Relaxed structures from a DFT study of interstitial H near the interface of SiO2 on 4H-SiC(1-100)

They can include metastable forms and reference structures, such as a clean host or a free molecule. Learned potentials proposed many of the starting structures, and made any amorphous part.

A periodic cell (C80H5O69Si112, charge +1), relaxed in HSE06:
266
Lattice="12.3112 0 0 0 10.0772 0 -0.1149 0.7693 25.09" pbc="T T T"
Si 7.628 5.168 0.189
Si 4.531 5.28 0.176
C 7.77 7.073 0.205
C 1.496 7.182 0.247
C 4.613 7.192 0.161
H 3.043 10.027 0.183
Si 1.484 5.293 0.319
Si 10.753 5.144 0.36
C 10.746 7.036 0.375
Si 6.101 2.694 1.147
Si 3.03 2.786 1.122
C 9.155 4.542 1.141
C 6.079 4.578 1.061
Si 3.062 7.761 1.131
Si 6.171 7.77 1.056
Si 12.301 2.649 1.164
Si 9.189 2.698 1.237
C -0.006 4.535 1.183
C 3.039 4.678 1.191
Si 9.219 7.756 1.204
Si 12.286 7.759 1.186
C 3.049 9.629 1.207
C 12.239 9.637 1.206
C 6.173 9.655 1.174
C 9.196 9.653 1.196
Si 1.504 0.193 2.045
Si 4.598 0.202 2.025
C 1.534 2.086 2.035
C 4.555 2.101 2.01
Si 7.669 0.188 2.098
Si 10.728 0.184 2.101
C 7.638 2.085 2.084
C 10.747 2.079 2.081
Si 6.111 5.22 2.873
Si 9.185 5.215 2.916
Si 12.289 5.202 2.947
Si 3.047 5.253 2.947
C 3.058 7.139 2.923
C 6.153 7.118 2.86
C 12.29 7.101 2.948
C 9.212 7.109 2.958
Si 1.517 2.707 3.81
Si 4.564 2.712 3.789
Si 7.653 2.719 3.826
Si 10.756 2.707 3.829
C 1.515 4.596 3.844
C 4.588 4.601 3.808
C 7.647 4.598 3.807
C 10.732 4.592 3.82
Si 1.517 7.746 3.823
Si 7.667 7.734 3.814
Si 10.754 7.731 3.836
Si 4.606 7.752 3.781
C 1.504 9.634 3.826
C 4.597 9.641 3.811
C 7.672 9.627 3.859
C 10.741 9.621 3.861
Si 3.048 0.182 4.698
Si 6.121 0.179 4.709
Si 9.213 0.172 4.736
Si 12.287 0.182 4.722
C 3.045 2.079 4.7
C 6.11 2.085 4.705
C 9.209 2.085 4.737
C 12.287 2.081 4.712
Si 1.507 5.228 5.612
Si 4.575 5.234 5.575
Si 7.659 5.225 5.58
Si 10.753 5.234 5.588
C 1.512 7.12 5.608
C 4.596 7.124 5.572
C 7.669 7.113 5.595
C 10.751 7.117 5.611
H 7.726 1.913 6.204
Si 6.008 2.745 6.448
Si -0.013 2.708 6.477
Si 3.022 2.706 6.465
Si 9.338 2.758 6.486
C 3.05 4.595 6.494
C 6.113 4.599 6.467
C 9.213 4.606 6.486
C 12.271 4.595 6.497
Si -0.026 7.74 6.504
Si 3.056 7.739 6.482
Si 6.128 7.732 6.472
Si 9.213 7.732 6.491
C -0.029 9.628 6.497
C 3.044 9.627 6.478
C 6.127 9.623 6.485
C 9.215 9.625 6.511
C 7.652 2.032 7.305
C 4.557 2.069 7.335
C 1.497 2.074 7.36
C 10.781 2.08 7.409
Si 4.579 10.246 7.356
Si 7.667 10.176 7.396
Si 1.507 10.256 7.377
Si 10.76 10.252 7.4
Si 6.111 5.227 8.236
C 6.142 7.112 8.243
Si 3.049 5.221 8.281
Si 9.22 5.234 8.268
Si 12.266 5.225 8.281
C -0.037 7.116 8.287
C 3.061 7.114 8.268
C 9.213 7.118 8.269
Si 1.487 2.695 9.128
Si 4.579 2.705 9.083
Si 7.669 2.725 9.129
C 1.488 4.584 9.147
C 7.657 4.588 9.074
Si 4.617 7.726 9.144
C 4.593 9.611 9.118
Si 10.769 2.714 9.194
C 4.604 4.59 9.163
C 10.731 4.601 9.209
Si 1.513 7.738 9.155
Si 7.674 7.729 9.156
Si 10.735 7.742 9.188
C 1.501 9.626 9.153
C 7.681 9.615 9.156
C 10.76 9.633 9.175
C 3.05 2.04 9.909
C 6.119 2.062 9.92
C 9.193 2.071 9.986
Si 3.057 10.22 10.01
Si 6.124 10.252 9.989
Si 9.222 10.261 10.045
C -0.011 2.092 10.11
Si -0.019 10.264 10.09
Si 7.646 5.226 10.838
Si 1.479 5.231 10.918
C 1.517 7.121 10.928
C 4.665 7.108 10.924
C 7.679 7.121 10.93
Si 4.643 5.215 10.977
Si 10.72 5.253 11.02
C 10.71 7.145 10.989
Si 3.032 2.695 11.607
Si 6.069 2.669 11.693
C 3.031 4.582 11.733
C 6.137 9.673 11.749
Si 9.207 2.678 11.775
C 6.207 4.539 11.835
C 9.119 4.556 11.767
Si 3.109 7.69 11.771
Si -0.03 7.756 11.809
Si 6.173 7.798 11.827
C 3.075 9.562 11.786
C 9.222 9.691 11.828
Si -0.01 2.748 11.928
C -0.047 4.643 11.925
Si 9.173 7.812 11.871
C -0.018 9.62 11.88
C 4.519 2.086 12.568
C 7.603 2.113 12.611
Si 4.591 10.274 12.642
C 1.616 2.044 12.651
C 10.73 2.079 12.695
Si 1.572 10.214 12.691
Si 7.648 10.325 12.658
Si 10.763 10.285 12.791
O 8.691 4.934 13.116
O 3.282 6.917 13.217
O 12.233 7.094 13.304
Si 2.986 5.329 13.441
O 6.385 7.503 13.449
Si 7.153 4.438 13.505
O 8.965 7.563 13.495
Si 0.077 5.501 13.619
H 10.646 2.475 13.716
O 7.314 2.825 13.846
O 2.133 2.52 13.924
H 4.635 9.826 14.047
Si 3.772 2.775 14.113
O 1.562 5.24 14.179
O 1.738 9.704 14.213
O 7.608 9.725 14.17
O 4.005 4.399 14.301
Si 7.654 8.099 14.33
O 10.822 9.828 14.359
O 6.627 5.11 14.834
O 11.387 5.084 14.807
O 4.213 2.083 15.472
O 2.795 7.733 15.743
Si 1.768 8.994 15.666
O 7.653 7.83 15.919
Si 11.188 9.414 15.892
O 0.239 8.528 15.95
Si 11.348 4.679 16.377
Si 6.114 5.157 16.367
O 5.082 6.404 16.447
O 11.028 3.095 16.453
O 9.955 8.677 16.595
O 2.297 10.094 16.741
O 11.515 0.621 16.79
Si 3.994 7.52 16.829
Si 4.213 2.831 16.912
O 5.497 3.782 16.947
O 2.966 3.84 17.094
O 0.468 4.921 17.129
O 10.147 5.449 17.108
O 4.634 9.017 17.078
O 7.449 5.262 17.214
Si 8.507 8.355 17.237
Si 11.703 2.033 17.47
O 0.94 2.418 17.709
Si 3.606 10.141 17.709
Si 1.544 3.916 17.836
O 4.201 1.559 17.914
Si 8.802 5.529 18.003
O 7.781 9.638 17.963
O 3.269 7.102 18.219
O 8.668 7.137 18.326
O 11.04 2.14 18.929
O 8.863 4.367 19.147
O 3.205 9.595 19.179
O 1.814 4.325 19.372
Si 8.012 10.207 19.5
Si 3.34 8.019 19.554
O 9.581 9.791 19.637
O 7.882 1.788 19.784
O 4.812 7.772 20.16
Si 8.547 3.253 20.313
O 11.695 8.174 20.362
Si 11.276 2.172 20.53
O 2.082 7.63 20.461
O 7.004 9.319 20.467
Si 10.668 9.385 20.754
Si 1.207 4.343 20.867
O 0.192 3.096 21.015
O 11.522 0.657 21.055
O 9.899 2.805 21.087
O 0.405 5.748 21.052
Si 0.616 7.355 21.067
Si 6.106 8.074 21.069
O 6.931 6.686 21.256
O 7.778 4.186 21.438
O 2.432 4.148 21.948
O 9.681 8.977 21.961
Si 7.795 5.649 22.166
O 9.233 6.426 22.369
O 5.492 8.361 22.533
O 0.633 7.895 22.58
Si 9.374 7.891 23.077
O 2.938 8.978 23.137
Si 2.742 4.508 23.491
Si 1.408 8.793 23.649
Si 4.477 8.937 23.618
O 7.311 5.469 23.721
O 0.765 10.301 23.702
O 4.09 5.418 23.764
O 4.966 10.5 23.762
O 7.648 0.9 23.88
O 10.492 0.869 23.915
O 1.459 5.417 23.918
O 8.007 8.243 23.928
H 10.687 5.492 24.042
O 10.647 8.113 24.063
Si 11.982 1.036 24.575
Si 6.175 1.119 24.567
Si 9.07 1.207 24.616
O 2.861 3.265 24.573
O -0.094 2.652 24.782
O 5.967 2.726 24.766
O 9.078 2.826 24.834

A periodic cell (C80H5O69Si112, net moment 1 μB), relaxed in HSE06:
266
Lattice="12.3112 0 0 0 10.0772 0 -0.1149 0.7693 25.09" pbc="T T T"
Si 7.629 5.167 0.195
Si 4.532 5.279 0.182
C 7.77 7.072 0.207
C 4.613 7.192 0.163
H 3.042 10.028 0.185
Si 1.485 5.294 0.326
C 1.496 7.183 0.25
Si 10.754 5.144 0.366
C 10.748 7.036 0.376
Si 6.101 2.69 1.147
Si 3.031 2.785 1.129
C 9.157 4.54 1.139
C 6.079 4.576 1.059
Si 3.063 7.762 1.139
Si 6.171 7.77 1.062
Si 12.302 2.648 1.17
Si 9.191 2.695 1.238
C -0.005 4.535 1.186
C 3.04 4.678 1.193
Si 9.221 7.755 1.209
Si 12.286 7.76 1.193
C 3.05 9.63 1.208
C 12.24 9.638 1.208
C 6.172 9.654 1.169
C 9.2 9.652 1.192
Si 4.599 0.202 2.032
C 1.535 2.086 2.039
C 4.555 2.101 2.009
Si 1.505 0.193 2.052
Si 7.67 0.186 2.094
Si 10.728 0.185 2.108
C 7.638 2.084 2.074
C 10.749 2.08 2.08
Si 6.112 5.217 2.878
Si 9.187 5.211 2.921
C 3.059 7.139 2.925
C 6.152 7.113 2.858
Si 12.289 5.202 2.955
Si 3.049 5.253 2.955
C 9.215 7.104 2.956
C 12.291 7.102 2.95
Si 1.518 2.706 3.82
Si 4.567 2.712 3.797
Si 7.655 2.716 3.827
Si 10.755 2.706 3.836
C 1.516 4.596 3.847
C 4.588 4.601 3.809
C 7.648 4.598 3.805
C 10.734 4.592 3.821
Si 1.518 7.747 3.83
Si 7.668 7.725 3.813
Si 10.753 7.732 3.843
Si 4.609 7.753 3.788
C 1.505 9.635 3.829
C 4.601 9.641 3.811
C 7.673 9.604 3.835
C 10.739 9.62 3.862
Si 3.053 0.183 4.702
Si 6.138 0.182 4.718
Si 9.196 0.177 4.745
Si 12.283 0.183 4.726
C 3.047 2.08 4.703
C 6.11 2.09 4.69
C 9.21 2.09 4.718
C 12.288 2.081 4.714
H 7.671 0.994 5.605
Si 1.508 5.226 5.62
Si 4.588 5.227 5.585
Si 7.661 5.226 5.589
Si 10.742 5.225 5.598
C 1.514 7.12 5.611
C 4.598 7.121 5.573
C 7.67 7.116 5.593
C 10.751 7.113 5.612
Si 3.043 2.704 6.472
Si 6.119 2.714 6.463
Si 9.219 2.716 6.497
Si 12.279 2.706 6.485
C 3.054 4.595 6.496
C 6.12 4.596 6.467
C 9.208 4.6 6.484
C 12.271 4.595 6.499
Si -0.028 7.742 6.505
Si 3.06 7.741 6.484
Si 6.132 7.736 6.476
Si 9.213 7.735 6.494
C -0.026 9.63 6.5
C 3.046 9.63 6.481
C 6.117 9.614 6.491
C 9.231 9.614 6.516
C 4.587 2.076 7.327
C 1.498 2.079 7.357
C 7.665 2.091 7.358
C 10.754 2.087 7.398
Si 1.508 10.261 7.376
Si 4.586 10.256 7.357
Si 7.673 10.259 7.359
Si 10.758 10.263 7.4
Si 6.122 5.225 8.236
C 6.145 7.114 8.246
Si 3.054 5.222 8.282
Si 9.21 5.229 8.265
Si 12.261 5.225 8.282
C -0.037 7.118 8.289
C 3.063 7.117 8.27
C 9.212 7.119 8.271
Si 1.487 2.697 9.125
Si 4.593 2.704 9.078
Si 7.665 2.711 9.129
C 1.489 4.587 9.147
C 7.656 4.596 9.096
Si 4.623 7.731 9.142
Si 7.676 7.749 9.15
C 4.596 9.615 9.122
C 7.682 9.634 9.141
Si 10.754 2.713 9.185
C 4.608 4.593 9.165
C 10.728 4.604 9.211
Si 1.514 7.742 9.152
Si 10.731 7.748 9.184
C 1.502 9.629 9.155
C 10.76 9.637 9.178
C 3.053 2.045 9.908
C 6.109 2.069 9.954
C 9.198 2.08 10.018
Si 3.06 10.226 10.007
Si 6.131 10.263 9.987
Si 9.217 10.274 10.042
C -0.013 2.097 10.106
Si -0.021 10.269 10.085
Si 7.648 5.236 10.841
Si 1.48 5.234 10.914
C 1.518 7.125 10.929
C 4.666 7.113 10.926
C 7.681 7.135 10.933
Si 4.648 5.219 10.975
Si 10.716 5.257 11.017
C 10.71 7.15 10.991
Si 3.035 2.698 11.603
Si 6.067 2.676 11.704
C 3.033 4.586 11.735
Si 9.21 2.686 11.788
C 6.207 4.548 11.847
C 9.118 4.565 11.779
Si 3.111 7.695 11.768
Si -0.031 7.761 11.806
Si 6.176 7.806 11.826
C 3.075 9.567 11.788
C 6.139 9.68 11.753
C 9.222 9.697 11.832
Si -0.012 2.751 11.92
C -0.047 4.648 11.924
Si 9.173 7.821 11.869
C -0.017 9.625 11.882
C 1.615 2.051 12.647
C 4.514 2.092 12.581
C 7.603 2.123 12.627
Si 4.593 10.28 12.641
C 10.736 2.087 12.708
Si 1.572 10.222 12.685
Si 7.649 10.334 12.661
Si 10.763 10.293 12.787
O 8.693 4.943 13.132
O 3.28 6.922 13.22
O 12.234 7.099 13.305
Si 2.985 5.333 13.438
Si 7.152 4.446 13.508
O 6.385 7.508 13.454
O 8.969 7.57 13.499
Si 0.079 5.506 13.611
H 10.669 2.477 13.733
O 2.122 2.526 13.927
O 7.313 2.835 13.864
H 4.633 9.829 14.046
Si 3.761 2.779 14.113
O 1.561 5.248 14.181
O 1.735 9.718 14.216
O 7.609 9.731 14.176
O 3.996 4.403 14.312
Si 7.656 8.105 14.326
O 10.823 9.834 14.362
O 6.628 5.119 14.842
O 11.391 5.091 14.808
O 4.195 2.089 15.48
O 2.796 7.746 15.744
Si 1.767 9.006 15.662
O 7.657 7.834 15.919
Si 11.189 9.421 15.889
O 0.241 8.537 15.957
Si 11.346 4.686 16.373
Si 6.11 5.164 16.368
O 11.027 3.102 16.457
O 5.08 6.413 16.456
O 9.96 8.684 16.603
O 2.294 10.101 16.745
O 11.515 0.626 16.794
Si 3.992 7.53 16.83
Si 4.205 2.841 16.913
O 5.49 3.79 16.951
O 2.962 3.854 17.105
O 0.46 4.929 17.139
O 10.139 5.452 17.104
O 4.633 9.027 17.086
O 7.437 5.268 17.23
Si 8.509 8.359 17.233
Si 11.701 2.039 17.471
O 0.938 2.426 17.715
Si 3.602 10.152 17.712
Si 1.538 3.925 17.842
O 4.195 1.57 17.92
Si 8.798 5.534 18.003
O 7.783 9.641 17.965
O 3.263 7.113 18.218
O 8.67 7.142 18.327
O 11.04 2.146 18.932
O 8.866 4.37 19.147
O 3.203 9.604 19.184
O 1.809 4.332 19.379
Si 8.012 10.209 19.503
Si 3.339 8.027 19.555
O 9.581 9.797 19.641
O 7.881 1.792 19.784
O 4.812 7.778 20.155
Si 8.546 3.258 20.314
O 11.697 8.18 20.364
Si 11.275 2.176 20.533
O 2.082 7.635 20.462
O 7.003 9.321 20.469
Si 10.668 9.389 20.759
Si 1.205 4.35 20.876
O 0.188 3.103 21.018
O 11.523 0.661 21.055
O 9.897 2.808 21.088
O 0.403 5.755 21.055
Si 0.617 7.362 21.073
Si 6.104 8.076 21.072
O 6.929 6.687 21.252
O 7.775 4.191 21.435
O 2.43 4.153 21.953
O 9.681 8.978 21.962
Si 7.794 5.653 22.169
O 9.233 6.431 22.36
O 5.486 8.356 22.532
O 0.635 7.903 22.582
Si 9.375 7.891 23.081
O 2.938 8.979 23.136
Si 2.74 4.513 23.5
Si 4.477 8.936 23.625
O 7.314 5.472 23.72
Si 1.41 8.796 23.659
O 0.766 10.304 23.703
O 4.09 5.421 23.764
O 4.972 10.498 23.753
O 7.651 0.902 23.879
O 10.497 0.871 23.911
O 1.458 5.424 23.919
O 8.005 8.239 23.925
H 10.691 5.497 24.046
O 10.648 8.113 24.063
Si 11.984 1.037 24.582
Si 6.176 1.119 24.569
Si 9.074 1.207 24.619
O 2.858 3.268 24.574
O -0.089 2.653 24.782
O 5.963 2.725 24.76
O 9.086 2.827 24.829

A periodic cell (C80H5O69Si112, charge -1), relaxed in HSE06:
266
Lattice="12.3112 0 0 0 10.0772 0 -0.1149 0.7693 25.09" pbc="T T T"
Si 7.629 5.169 0.202
Si 4.532 5.281 0.188
C 7.77 7.074 0.2
C 4.609 7.194 0.159
H 3.023 10.021 0.172
Si 1.484 5.299 0.335
C 1.496 7.188 0.257
Si 10.751 5.151 0.378
C 10.745 7.041 0.385
C 6.078 4.566 1.049
Si 6.101 2.689 1.143
Si 3.033 2.791 1.138
C 9.155 4.545 1.144
Si 6.172 7.764 1.059
Si 9.188 2.701 1.243
Si 12.299 2.651 1.178
C -0.006 4.538 1.19
C 3.039 4.683 1.196
Si 3.068 7.762 1.16
Si 9.213 7.755 1.225
Si 12.284 7.762 1.203
C 3.043 9.632 1.198
C 12.239 9.641 1.21
C 6.174 9.653 1.173
C 9.202 9.653 1.189
Si 4.588 0.21 2.026
C 1.534 2.09 2.042
C 4.555 2.107 2.005
Si 1.506 0.195 2.056
Si 7.677 0.197 2.098
Si 10.726 0.186 2.112
C 7.636 2.09 2.07
C 10.747 2.083 2.085
C 6.158 7.083 2.813
Si 6.115 5.209 2.875
Si 9.176 5.227 2.933
C 3.079 7.148 2.941
Si 12.287 5.207 2.963
Si 3.058 5.266 2.963
C 9.193 7.116 2.97
C 12.29 7.105 2.957
Si 1.518 2.712 3.825
Si 4.582 2.701 3.807
Si 7.647 2.697 3.839
Si 10.744 2.709 3.845
C 1.516 4.601 3.849
C 4.59 4.592 3.811
C 7.646 4.585 3.808
C 10.73 4.595 3.824
Si 1.531 7.746 3.83
Si 10.739 7.73 3.843
Si 4.68 7.782 3.832
C 1.499 9.636 3.831
C 4.56 9.677 3.788
C 7.713 9.659 3.835
Si 7.598 7.765 3.857
C 10.746 9.621 3.864
Si 3.045 0.191 4.697
Si 9.215 0.189 4.735
Si 12.284 0.183 4.726
C 3.042 2.085 4.707
C 6.115 2.059 4.693
C 9.208 2.084 4.725
C 12.285 2.083 4.715
H 6.128 8.359 4.676
Si 6.127 10.197 4.706
Si 1.507 5.226 5.621
Si 4.582 5.216 5.59
Si 7.666 5.216 5.592
Si 10.737 5.225 5.601
C 1.507 7.119 5.616
C 4.557 7.085 5.603
C 7.706 7.082 5.618
C 10.752 7.114 5.617
Si 6.124 2.693 6.448
Si 6.133 7.764 6.401
Si 3.039 2.701 6.473
Si 9.213 2.703 6.494
Si 12.276 2.704 6.485
C 3.045 4.583 6.502
C 6.12 4.581 6.465
C 9.212 4.583 6.489
C 12.268 4.594 6.502
Si -0.031 7.74 6.501
Si 3.054 7.732 6.487
Si 9.212 7.735 6.494
C -0.03 9.628 6.502
C 3.047 9.628 6.481
C 9.214 9.629 6.507
C 6.132 9.655 6.517
C 4.584 2.078 7.327
C 1.494 2.073 7.36
C 7.668 2.081 7.353
C 10.753 2.083 7.399
Si 1.508 10.257 7.372
Si 4.59 10.262 7.356
Si 7.67 10.266 7.373
Si 10.75 10.262 7.394
Si 6.122 5.235 8.221
C 6.144 7.122 8.225
Si 3.052 5.221 8.278
Si 9.208 5.227 8.258
Si 12.26 5.225 8.279
C -0.039 7.117 8.292
C 3.056 7.115 8.279
C 9.215 7.12 8.275
Si 1.485 2.695 9.121
Si 4.593 2.706 9.069
Si 7.663 2.709 9.111
C 1.486 4.585 9.149
C 7.654 4.596 9.092
Si 4.629 7.729 9.126
Si 7.666 7.745 9.135
C 4.592 9.614 9.124
C 7.684 9.632 9.147
Si 10.751 2.711 9.181
C 4.608 4.594 9.164
C 10.727 4.603 9.212
Si 1.512 7.74 9.152
Si 10.73 7.746 9.183
C 1.499 9.627 9.157
C 10.758 9.636 9.178
C 3.052 2.044 9.906
C 6.109 2.069 9.949
C 9.194 2.079 10.015
Si 3.06 10.224 10.002
Si 6.128 10.262 9.981
Si 9.216 10.273 10.04
C -0.015 2.095 10.106
Si -0.024 10.268 10.08
Si 7.647 5.236 10.831
Si 1.479 5.234 10.91
C 1.515 7.124 10.933
C 4.665 7.113 10.923
C 7.679 7.135 10.93
Si 4.647 5.221 10.966
Si 10.714 5.256 11.012
C 10.71 7.149 10.994
Si 3.034 2.698 11.596
Si 6.067 2.676 11.694
C 3.032 4.586 11.733
Si 9.207 2.687 11.78
C 6.206 4.548 11.843
C 9.116 4.565 11.776
Si 3.111 7.694 11.763
Si -0.033 7.76 11.806
Si 6.175 7.805 11.819
C 3.073 9.567 11.789
C 6.138 9.68 11.752
C 9.222 9.697 11.833
Si -0.015 2.75 11.915
C -0.049 4.647 11.924
Si 9.17 7.82 11.863
C -0.02 9.624 11.883
C 1.614 2.051 12.644
C 4.514 2.093 12.577
C 7.601 2.124 12.624
Si 4.592 10.28 12.636
C 10.733 2.088 12.706
Si 1.57 10.222 12.679
Si 7.647 10.335 12.656
Si 10.76 10.293 12.782
O 8.692 4.942 13.131
O 3.279 6.922 13.22
O 12.233 7.1 13.309
Si 2.984 5.333 13.431
Si 7.15 4.445 13.497
O 6.383 7.511 13.453
O 8.969 7.571 13.499
Si 0.08 5.505 13.605
H 10.665 2.478 13.729
O 2.12 2.524 13.927
O 7.312 2.836 13.863
H 4.631 9.835 14.044
Si 3.759 2.78 14.105
O 1.562 5.248 14.18
O 1.73 9.724 14.216
O 7.608 9.734 14.175
O 3.993 4.404 14.312
Si 7.655 8.108 14.319
O 10.823 9.84 14.363
O 6.627 5.118 14.836
O 11.396 5.092 14.809
O 4.19 2.092 15.476
O 2.795 7.749 15.742
Si 1.767 9.009 15.656
O 7.658 7.838 15.916
Si 11.19 9.424 15.886
O 0.242 8.539 15.959
Si 11.348 4.686 16.37
Si 6.111 5.165 16.358
O 11.031 3.102 16.457
O 5.081 6.415 16.454
O 9.963 8.687 16.605
O 2.295 10.102 16.744
O 11.517 0.627 16.798
Si 3.993 7.533 16.825
Si 4.203 2.844 16.906
O 5.489 3.793 16.947
O 2.962 3.857 17.11
O 0.46 4.929 17.144
O 10.141 5.45 17.103
O 4.634 9.029 17.081
O 7.437 5.268 17.224
Si 8.509 8.36 17.229
Si 11.704 2.04 17.473
O 0.941 2.427 17.718
Si 3.604 10.153 17.707
Si 1.539 3.927 17.848
O 4.196 1.572 17.915
Si 8.797 5.533 17.999
O 7.787 9.641 17.968
O 3.264 7.117 18.215
O 8.67 7.141 18.322
O 11.042 2.151 18.932
O 8.864 4.368 19.14
O 3.207 9.607 19.18
O 1.811 4.334 19.384
Si 8.016 10.207 19.507
Si 3.344 8.03 19.554
O 9.586 9.798 19.643
O 7.883 1.792 19.784
O 4.822 7.78 20.143
Si 8.546 3.261 20.315
O 11.708 8.188 20.36
Si 11.277 2.181 20.534
O 2.089 7.637 20.461
O 7.006 9.322 20.47
Si 10.674 9.391 20.763
Si 1.208 4.357 20.884
O 0.188 3.11 21.016
O 11.528 0.666 21.051
O 9.898 2.813 21.085
O 0.406 5.763 21.052
Si 0.624 7.37 21.08
Si 6.105 8.076 21.078
O 6.93 6.687 21.25
O 7.777 4.197 21.429
O 2.428 4.159 21.959
O 9.69 8.976 21.961
Si 7.8 5.659 22.173
O 9.241 6.436 22.345
O 5.472 8.353 22.526
O 0.638 7.913 22.584
Si 9.381 7.891 23.086
O 2.935 8.988 23.132
Si 2.738 4.52 23.512
Si 4.472 8.936 23.633
O 7.324 5.473 23.719
Si 1.411 8.802 23.673
O 0.762 10.308 23.703
O 4.981 10.494 23.747
O 4.088 5.426 23.763
O 7.656 0.902 23.877
O 10.499 0.878 23.906
O 1.454 5.433 23.921
O 8.004 8.231 23.912
H 10.688 5.509 24.055
O 10.649 8.116 24.068
Si 11.982 1.04 24.59
Si 6.181 1.113 24.576
Si 9.077 1.21 24.625
O 2.853 3.272 24.578
O -0.091 2.657 24.787
O 5.964 2.72 24.754
O 9.089 2.83 24.831
